DFT results

Task: estimate the PBEsol ΔSCF on r2SCAN+rVV10 geometries result for a C atom (bonded to H and 2 C; one of 5 alike) of intact adsorbed benzaldehyde on O-terminated TiN(111) (1 ML of O on the sites of the next N layer, with H on one third of the O atoms) (coverage = 1.08/nm2) (remark: not checked against measurements; an idealized termination; a bond of the surface opens).
Answer: core-level C 1s binding-energy shift (relative to C bonded to H and 2 C in gaseous benzaldehyde, a mean over 5 such atoms, after adding the adsorbate-free surface's work function) -2.85 eV

Task: estimate the RPBE ΔSCF on r2SCAN+rVV10 geometries result for a C atom (in C8H23N2Si; bonded to 3 H and C; 3.9 Å above the adsorbate-free surface's top heavy atom; one of 2 alike) of reacted SiH2(NEt2)2 (turned into C8H23N2Si (with H from the slab, on Ru)) on Ru(0001) surface with a monolayer of hydrogen adsorbed at fcc hollow sites (coverage = 0.63/nm2) (remark: not checked against measurements; other products may be lower; the hole is probably overscreened in this small cell).
Answer: core-level C 1s binding-energy shift (relative to C bonded to 3 H and C in gaseous SiH2(NEt2)2, after adding the adsorbate-free surface's work function) -0.38 eV

Task: estimate the PBEsol ΔSCF on r2SCAN+rVV10 geometries result for a C atom (bonded to H and 2 C; one of 3 alike) of intact adsorbed pyridine on bare monoclinic HfO2(001) (coverage 0.95 per nm²) (remark: not checked against measurements; the surface is metastable, as it has a lower form; a bond of the surface opens).
Answer: core-level C 1s binding-energy shift (relative to C bonded to H and 2 C in gaseous pyridine, a mean over 3 such atoms) 0.28 eV

Task: estimate the r2SCAN ΔSCF on r2SCAN+rVV10 geometries result for a C atom (in C8H19HfN2O2; bonded to 3 H and C; C-C 1.49 Å) of the adsorbed product of the step O-Hf(NEtMe)3* + AcOH → O-Hf(NEtMe)2(OAc)* + HNEtMe (earlier: Hf(NEtMe)4 binds at O-H and loses NEtMe as HNEtMe) on α-cristobalite SiO2(101) surface with 4.9 single silanol groups per nm² (coverage = 0.61/nm2) (remark: not checked against measurements; the product may have lower forms).
Answer: core-level C 1s binding-energy shift (relative to C bonded to 3 H and C in gaseous AcOH) -0.47 eV, initial-state part of the C 1s shift (relative to C bonded to 3 H and C in gaseous AcOH) 0.37 eV and final-state (screening) part of the C 1s shift (relative to C bonded to 3 H and C in gaseous AcOH) -0.84 eV

Q: What does r2SCAN ΔSCF on HSE06 geometries give for a C atom (bonded to 4 Si at 1.86 to 1.91 Å; 2.2 Å from the defect's centre; 3.9 Å into the 4H-SiC from the interface at the Si face (0001) of 4H-SiC) at interstitial H (charge -1; 5.2 Å into the 4H-SiC from the interface at the Si face (0001) of 4H-SiC) in a stack of Al2O3 on 4H-SiC(0001) (remark: atoms' shifts narrowly missed their lab check; one small model of the interface)?
A: The core-level C 1s binding-energy shift (relative to the mean line inside the 4H-SiC without the defect) is -0.59 eV.

Q: What does r2SCAN ΔSCF on HSE06 geometries give for a C atom (bonded to 1 H at 1.09 Å and 3 Si at 1.79 to 1.84 Å; bonded to the added H; 1.0 Å into the 4H-SiC from the interface) at N on C's site with added H (charge 0; 2.1 Å into the 4H-SiC from the interface) in a stack of SiO2/4H-SiC(11-20) (remark: atoms' shifts narrowly missed their lab check; one small model of the interface)?
A: The core-level C 1s binding-energy shift (relative to the mean line inside the 4H-SiC without the defect) is -0.26 eV.

Q: What does r2SCAN ΔSCF on r2SCAN+rVV10 geometries give for a C atom (bonded to H and 2 O) of intact adsorbed HCOOH on fluorinated anatase TiO2(101), with 5.2 terminal F and 5.2 bridging F per nm² (coverage 0.86 per nm²) (remark: not checked against measurements; less sure, as electrons probably drifted into a level that the hole pulls down)?
A: The core-level C 1s binding-energy shift (relative to C bonded to H and 2 O in gaseous HCOOH) is 0.35 eV and the final-state (screening) part of the C 1s shift (relative to C bonded to H and 2 O in gaseous HCOOH) is -1.96 eV.

Q: What does RPBE ΔSCF on r2SCAN+rVV10 geometries give for a C atom (bonded to 3 H and N; one of 6 alike) of intact adsorbed Al(NMe2)3 on adsorbate-free Mo(110) (coverage = 0.89/nm2) (remark: not checked against measurements)?
A: The core-level C 1s binding-energy shift (relative to C bonded to 3 H and N in gaseous Al(NMe2)3, after adding the adsorbate-free surface's work function) is -0.91 eV.

Task: estimate the PBEsol ΔSCF on r2SCAN+rVV10 geometries result for a C atom (in C4H11O3P; bonded to 2 H and 2 C; C-C 1.53 Å) of reacted BuPO3H2 (bonded to the surface, from which Cl came loose) on Si(100)-(2×1), with one Cl on each dimer atom (coverage 0.42 per nm²) (remark: not checked against measurements; other products may be lower).
Answer: core-level C 1s binding-energy shift (relative to C bonded to 2 H and 2 C in gaseous BuPO3H2, 1.52 and 1.53 Å from its heavy neighbours) -0.17 eV

Q: What does r2SCAN ΔSCF on r2SCAN+rVV10 geometries give for a C atom (bonded to 3 F and C; one of 2 alike) of intact adsorbed hexafluoroacetylacetone (enol) on non-crystalline Al2O3 carrying 7.2 fluorine atoms per nm² of surface (coverage = 0.90/nm2) (remark: not checked against measurements; one small patch, and a learned potential made the glass; the surface is metastable, as it has a lower form)?
A: The core-level C 1s binding-energy shift (relative to C bonded to 3 F and C in gaseous Hhfac, a mean over 2 such atoms) is 0.08 eV, the initial-state part of the C 1s shift (relative to C bonded to 3 F and C in gaseous Hhfac, a mean over 2 such atoms) is 0.87 eV and the final-state (screening) part of the C 1s shift (relative to C bonded to 3 F and C in gaseous Hhfac, a mean over 2 such atoms) is -0.79 eV.

Q: What does PBEsol ΔSCF on r2SCAN+rVV10 geometries give for a C atom (bonded to 2 H and 2 C; one of 2 alike) of intact adsorbed BuNH2 on amorphous Si3N4 with 4.3 NH2 and 4.3 NH per nm² (coverage 0.86 per nm²) (remark: not checked against measurements; one small patch, and a learned potential made the glass; the surface is metastable, as it has a lower form; a bond of the surface opens)?
A: The core-level C 1s binding-energy shift (relative to C bonded to 2 H and 2 C in gaseous BuNH2, a mean over 2 such atoms) is -0.50 eV.

Q: What does PBEsol ΔSCF on r2SCAN+rVV10 geometries give for a C atom (in C9H24HfN3; bonded to 3 H and N; one of 3 alike) of the adsorbed product of the step N-H* + Hf(NEtMe)4 → N-Hf(NEtMe)3* + HNEtMe on AlN(10-10) with one NH2 on each surface Al atom and one H on each surface N atom (coverage = 1.08/nm2) (remark: not checked against measurements; the product may have lower forms)?
A: The core-level C 1s binding-energy shift (relative to C bonded to 3 H and N in gaseous Hf(NEtMe)4, a mean over 4 such atoms) is -1.57 eV.

Task: estimate the RPBE ΔSCF on r2SCAN+rVV10 geometries result for a C atom (in C6H16NSi; bonded to 3 H and C; one of 4 alike) of reacted SiH3(NiPr2) (split into C6H16NSi (on Cu) and H (on Cu)) on bare Cu(111) (coverage 1.14 per nm²) (remark: not checked against measurements; other products may be lower; the hole is probably overscreened in this small cell; a charge-transfer final state, so the main line may lie higher).
Answer: core-level C 1s binding-energy shift (relative to C bonded to 3 H and C in gaseous SiH3(NiPr2), after adding the adsorbate-free surface's work function) -0.30 eV

Task: estimate the PBEsol ΔSCF on r2SCAN+rVV10 geometries result for a C atom (in C2H6In; bonded to 3 H and In; one of 2 alike) of the adsorbed product of the step InMe3 → InMe2* + Me* on wurtzite (B4) ZnO with a bare (10-10) surface (coverage = 0.75/nm2) (remark: not checked against measurements; the product may have lower forms).
Answer: core-level C 1s binding-energy shift (relative to C bonded to 3 H and In in gaseous InMe3) -0.37 eV

Task: estimate the PBEsol ΔSCF on r2SCAN+rVV10 geometries result for a C atom (in C5H7O2; bonded to 3 H and C; one of 2 alike) of reacted acetylacetone (enol) (split into C5H7O2 (on Mg) and H (on O)) on clean (100)-oriented MgO surface (coverage = 0.71/nm2) (remark: not checked against measurements; other products may be lower).
Answer: core-level C 1s binding-energy shift (relative to C bonded to 3 H and C in gaseous Hacac, a mean over 2 such atoms) -1.53 eV

Q: What does PBEsol ΔSCF on r2SCAN geometries give for a C–Y defect pair (C_O–Y_Hf) in ordered Hf0.5Zr0.5O2 (Pc, no. 7) (polar orthorhombic phase, Hf and Zr in alternate (001) planes, charge +1, on the O site with 2 Zr at 2.04 to 2.16 Å and 1 Hf at 2.13 Å, atom: C with 2 O at 1.51 Å and 2 Zr at 2.12 to 2.24 Å, part of the defect) (remark: such values missed their lab check)?
A: The core-level C 1s binding-energy shift (relative to C on O's site at charge -2) is 4.89 eV.

Q: What does RPBE ΔSCF on r2SCAN+rVV10 geometries give for a C atom (in C6H6N; bonded to H and 2 C; one of 2 alike) of the adsorbed product of the step aniline → NHPh* + H* (aniline dissociates at a bond to H) on adsorbate-free Co(0001) (coverage = 1.19/nm2) (remark: not checked against measurements; the product may have lower forms)?
A: The core-level C 1s binding-energy shift (relative to C bonded to H and 2 C in gaseous aniline, C-C 1.39 to 1.40 Å, after adding the adsorbate-free surface's work function) is -0.40 eV.

Task: estimate the r2SCAN ΔSCF on r2SCAN+rVV10 geometries result for a C atom (bonded to 2 H and 2 C, and to W of the surface) of intact adsorbed tricarbonyl(1,3-cyclohexadiene)ruthenium on adsorbate-free W(110) (coverage = 0.88/nm2) (remark: not checked against measurements; partly dissociated, with a bond stretched by over 18%).
Answer: core-level C 1s binding-energy shift (relative to C bonded to 2 H and 2 C in gaseous Ru(chd)(CO)3, after adding the adsorbate-free surface's work function) -0.62 eV, initial-state part of the C 1s shift (relative to C bonded to 2 H and 2 C in gaseous Ru(chd)(CO)3, after adding the adsorbate-free surface's work function) 1.95 eV and final-state (screening) part of the C 1s shift (relative to C bonded to 2 H and 2 C in gaseous Ru(chd)(CO)3, after adding the adsorbate-free surface's work function) -2.57 eV

Q: What does PBEsol ΔSCF on r2SCAN+rVV10 geometries give for a C atom (bonded to 2 H, C and Ga, and to Zr of the surface) of intact adsorbed GaEt3 on ZrO2(-111) (monoclinic, clean surface) (coverage = 0.75/nm2) (remark: not checked against measurements)?
A: The core-level C 1s binding-energy shift (relative to C bonded to 2 H, C and Ga in gaseous GaEt3) is -0.91 eV.

Task: estimate the HSE06 ΔSCF on r2SCAN geometries result for a Mg–O defect pair (Mg_Si–O_C) in 4H-carborundum (4H polytype, charge 0, on the Si site with 4 C at 1.88 to 1.89 Å and the C site with 4 Si at 1.88 to 1.90 Å, atom: C with 3 Si at 1.80 to 1.82 Å and 1 Mg at 2.06 Å, 2.1 Å from the defect) (remark: such values missed their lab check).
Answer: core-level C 1s binding-energy shift (relative to the same site in the perfect crystal) -1.27 eV and core-level C 1s binding-energy shift (relative to the mean over C's sites in the perfect crystal) -1.29 eV

Q: What does HSE06 ΔSCF on r2SCAN+rVV10 geometries give for a C atom (in C13H17HfO; bonded to 3 C and Hf; one of 2 alike) of reacted Hf(MeCp)2Me(OMe) (split into C13H17HfO (on O) and CH3 (on Cu)) on bare Cu2O(111) (coverage 0.81 per nm²) (remark: not checked against measurements; another termination may be more stable; the surface is metastable, as it has a lower form; includes a rearrangement of the slab; other products may be lower; less sure, as electrons probably drifted into a level that the hole pulls down)?
A: The core-level C 1s binding-energy shift (relative to C bonded to 3 C and Hf in gaseous Hf(MeCp)2Me(OMe)) is 0.11 eV.